DFT results

Calculations on a film, in (100) orientation, of FeCo4Ge (about 15 Å thick (on the ordered crystal's own axes), with Ni for the outermost Co) with HSE06 yield a density of states within about 0.2 eV of the Fermi level of 0.267 states/eV per atom, a spin polarisation near the Fermi level of -17.91 % and a largest spin moment on one atom of 3.274 μB. Calculations on tetragonal Mg4Sc6HfZr [I4/mmm, No. 139] with HSE06 yield a transverse speed of sound in a polycrystal of 3.215 km/s and an elastic Debye temperature of 369.2 K. With HSE06, we obtain for a (100)-oriented surface of tetragonal CaRhSb2 [P4/nmm, No. 129] (8.6 Å film) (remark: doubtful: it includes the strain energy of another functional's geometry) a surface energy of 0.57 J/m². Calculations on tetragonal V7Cr [I4/mmm, No. 139] with vdW-DF-C09 yield a calculated band gap of 0.00 eV. With r2SCAN+SOC, we obtain for the (001) surface of ScIrAl2 [Cmcm] (3.5 Å film) a work function of 3.59 eV. With r2SCAN, we obtain for a gallium dopant on an aluminum site in hexagonal Zr3RhCu2Al3 [P-62m, No. 189] (16.7% Ga) a density of states within about 0.4 eV of the Fermi level of 0.682 states/eV per atom. With MS2, we obtain for triclinic InGa4AlAs2N4 [P1, No. 1] a calculated band gap of 0.97 eV. With HSE06, we obtain for a (001)-oriented surface of monoclinic TiMoSi4 [C2/m, No. 12] (21.2 Å film) a work function of 4.33 eV. Calculations on a cerium dopant on a tantalum site in AlB2-type TaB2 [P6/mmm, No. 191] (12.5% Ce) with r2SCAN yield a lattice constant a of 3.110 Å, a lattice constant c of 3.417 Å, a mean distance from the doped site to its 12 nearest neighbours of 2.535 Å and a change in volume per atom of 4.708 %. With r2SCAN, we obtain for a (11-20)-oriented surface of hexagonal Mg4Ir2GeSi [P-6m2, No. 187] (10.5 Å film) a work function of 4.31 eV. With PBEsol, we obtain for a cadmium dopant on a palladium site (site 2 of 3) in hexagonal PtPd5 [P-6m2, No. 187] (1 in 45) a density of states within about 0.4 eV of the Fermi level of 1.760 states/eV per atom. Calculations on Pd6SnTe2 [P-62m] with PBEsol yield a density of states within about 0.4 eV of the Fermi level of 0.448 states/eV per atom. With LDA, we obtain for an aluminum dopant on a gallium site (site 1 of 3) in tetragonal Ca4MgGa3 [P4/mmm, No. 123] (1 in 12) a density of states within about 0.4 eV of the Fermi level of 0.504 states/eV per atom. Calculations on a 2D sheet of monoclinic Sb2CrS6 [C2/m, No. 12] (2 layers) with rVV10 yield a calculated band gap of 0.00 eV. With HSE06, we obtain for chalcopyrite MgGeAs2 a calculated band gap of 1.54 eV. Calculations on a neutral Zr vacancy (12-fold site) in Zr6GaBi2 [P-62m] (27-atom cell) with r2SCAN yield a mean outward shift of the defect site's first shell of neighbours of -0.041 Å and a largest shift of a host atom of 0.358 Å. Calculations on the (10-11) surface of Co2Al3 [R-3m] (4.7 Å film) with HSE06 yield a net moment of 0.63 μB per atom. Calculations on a (100)-oriented surface of tetragonal Nb5W2 [I4/mmm, No. 139] (4.8 Å film) with HSE06 yield a calculated band gap of 0.00 eV. Calculations on a lutetium dopant on a gadolinium site in orthorhombic GdLa3O [Cmmm, No. 65] (1 in 6) with PET-OMat-S (machine-learned potential) yield a substitution energy of -0.07 eV. Calculations on tetragonal V2RhPd2 [I4/mmm, No. 139] with PBEsol yield a density of states within about 0.2 eV of the Fermi level of 0.755 states/eV per atom. With PBEsol+DMFT, we obtain for Ag7Mn [P-1] a largest lasting moment of a d shell in the paramagnet of 3.844 μB and a largest instantaneous moment of a d shell of 3.911 μB. Calculations on a (010)-oriented surface of orthorhombic Hf5Zn [Cmmm, No. 65] (19.4 Å film) with HISS yield a work function of 3.63 eV. With HSE06, we obtain for monoclinic WSi7C8 [Pm, No. 6] a density of states within about 0.4 eV of the Fermi level of 0.070 states/eV per atom. With PBEsol, we obtain for a (0001)-oriented surface of hexagonal Sc3Zr [P6_3/mmc, No. 194] (10.1 Å film) a surface energy of 1.45 J/m².